{"compound": "Na3O(N3)", "space_group": "I4/mcm", "method": "r2SCAN", "volume [Å³ per atom]": 14.1}
{"compound": "magnesium fluoride(1 1 1) surface", "space_group": "#205", "method": "r2SCAN", "ionization potential [eV]": 9.41}